Relaxed structures from a DFT study of the reaction SiH3Cl* → SiH2Cl* + H* on Si-terminated tetragonal MoSi2(112) precovered with 3.6 (Cp) per nm²

They can include metastable forms and reference structures, such as a clean host or a free molecule. Learned potentials proposed many of the starting structures, and made any amorphous part.

A slab (C30H30Mo32Si80), relaxed in rev-vdW-DF2 with the first 64 atoms held:
172
Lattice="12.8556 0 0 -0.0108 12.8556 0 0 0 27.5" pbc="T T F"
Si 0.033 0.033 6
Si 6.461 0.033 6
Si 3.244 3.247 6
Si 9.672 3.247 6
Si 0.028 6.461 6
Si 6.456 6.461 6
Si 3.239 9.675 6
Si 9.667 9.675 6
Si 4.03 0.817 6.673
Si 10.458 0.817 6.673
Si 0.814 4.031 6.673
Si 7.242 4.031 6.673
Si 4.025 7.245 6.673
Si 10.453 7.245 6.673
Si 0.808 10.459 6.673
Si 7.236 10.459 6.673
Mo 1.63 1.631 7.321
Mo 8.058 1.631 7.321
Mo 4.841 4.845 7.321
Mo 11.269 4.845 7.321
Mo 1.624 8.059 7.321
Mo 8.052 8.059 7.321
Mo 4.836 11.273 7.321
Mo 11.263 11.273 7.321
Si 5.657 2.445 7.968
Si 12.085 2.445 7.968
Si 2.44 5.659 7.968
Si 8.868 5.659 7.968
Si 5.652 8.873 7.968
Si 12.079 8.873 7.968
Si 2.435 12.087 7.968
Si 8.863 12.087 7.968
Si 0.015 0.015 8.641
Si 6.443 0.015 8.641
Si 3.226 3.229 8.641
Si 9.654 3.229 8.641
Si 0.01 6.443 8.641
Si 6.438 6.443 8.641
Si 3.221 9.657 8.641
Si 9.649 9.657 8.641
Mo 4.042 0.829 9.289
Mo 10.47 0.829 9.289
Mo 0.826 4.043 9.289
Mo 7.253 4.043 9.289
Mo 4.037 7.257 9.289
Mo 10.465 7.257 9.289
Mo 0.82 10.471 9.289
Mo 7.248 10.471 9.289
Si 1.642 1.643 9.937
Si 8.069 1.643 9.937
Si 4.853 4.857 9.937
Si 11.281 4.857 9.937
Si 1.636 8.071 9.937
Si 8.064 8.071 9.937
Si 4.847 11.285 9.937
Si 11.275 11.285 9.937
Si 5.639 2.427 10.609
Si 12.066 2.427 10.609
Si 2.422 5.641 10.609
Si 8.85 5.641 10.609
Si 5.633 8.855 10.609
Si 12.061 8.855 10.609
Si 2.417 12.069 10.609
Si 8.845 12.069 10.609
Mo 9.649 3.239 11.248
Mo 0.007 6.446 11.235
Mo 6.447 6.443 11.25
Mo 9.652 9.658 11.238
Mo 0.009 0.017 11.254
Mo 6.442 0.019 11.265
Mo 3.234 3.226 11.262
Mo 3.218 9.656 11.263
Si 7.241 4.022 11.84
Si 10.447 7.241 11.836
Si 4.022 0.814 11.867
Si 10.455 0.809 11.869
Si 0.814 4.018 11.865
Si 4.019 7.245 11.863
Si 0.807 10.453 11.866
Si 7.226 10.46 11.867
Si 11.286 4.843 12.734
Si 8.052 8.077 12.731
Si 1.638 1.634 12.784
Si 8.061 1.629 12.759
Si 4.829 4.863 12.757
Si 1.633 8.074 12.761
Si 4.83 11.27 12.778
Si 11.27 11.285 12.754
Mo 12.053 2.424 13.135
Mo 2.409 5.638 13.118
Mo 5.626 8.844 13.134
Mo 12.04 8.835 13.144
Mo 2.4 12.059 13.13
Mo 8.836 12.053 13.14
Mo 5.622 2.409 13.179
Mo 8.826 5.623 13.189
Si 0.011 0.086 13.844
Si 9.677 3.264 13.835
Si 0.056 6.472 13.806
Si 6.409 6.505 13.847
Si 9.671 9.7 13.821
Si 3.212 3.268 13.861
Si 3.227 9.697 13.875
Si 6.454 12.848 13.865
Si 7.095 4.067 14.298
Si 10.422 7.233 14.291
Si 3.99 0.752 14.471
Si 10.263 0.913 14.477
Si 0.668 4.122 14.475
Si 3.933 7.264 14.456
Si 7.295 10.283 14.483
Si 0.618 10.573 14.459
H 7.778 1.149 16.214
H 4.466 4.786 16.214
H 7.816 7.748 16.199
H 11.988 10.283 16.308
C 3.841 0.677 16.412
C 10.051 0.959 16.443
H 12.213 3.788 16.417
C 0.373 4.219 16.407
C 3.898 6.987 16.384
C 7.455 9.991 16.433
C 0.213 10.505 16.378
H 2.741 0.661 16.52
C 8.705 1.567 16.603
H 2.814 6.864 16.553
C 8.188 8.706 16.558
H 4.164 11.285 16.571
C 4.685 5.755 16.658
H 6.4 9.977 16.745
H 10.146 12.75 16.695
H 12.623 6.384 16.782
H 1.001 8.398 16.757
C 4.467 12.279 16.899
H 0.105 12.714 16.913
H 1.593 2.373 16.959
C 0.423 5.555 17.048
C 1.013 9.447 17.048
C 10.954 1.895 17.134
H 4.305 2.812 17.056
C 8.332 10.974 17.096
C 0.537 11.739 17.13
C 4.535 1.754 17.158
C 8.841 2.765 17.249
C 1.374 3.421 17.157
C 4.547 8.024 17.216
C 9.386 8.942 17.177
H 8.079 12.021 17.225
H 12.021 1.736 17.266
H 4.205 9.056 17.27
H 10.151 8.195 17.396
H 8.031 3.462 17.47
C 5.69 6.063 17.53
C 9.476 10.349 17.509
C 10.232 2.966 17.586
C 5.426 12.604 17.811
H 6.446 5.373 17.907
C 5.596 7.466 17.885
C 5.477 1.193 17.966
C 1.357 5.534 18.043
C 1.741 10.021 18.05
H 10.317 10.816 18.024
H 10.63 3.831 18.117
C 1.961 4.215 18.098
C 1.446 11.441 18.101
H 6.06 11.904 18.354
H 6.164 1.727 18.622
H 6.276 7.982 18.561
H 1.615 6.364 18.701
H 2.435 9.506 18.713
H 2.751 3.918 18.786
H 1.898 12.146 18.799
